[r²SCAN+rVV10] Co3PtSe8 in C2/m: density of electronic states at ε_F = 0.52 per eV per atom
[r²SCAN] orthorhombic Mg-Ga-Sn compound MgGaSn₂ in Cmmm: number of electrons in occupied 5p states per Sn atom = 2.7, centroid of the occupied Sn 5p PDOS (E_F = 0) = -3.28 eV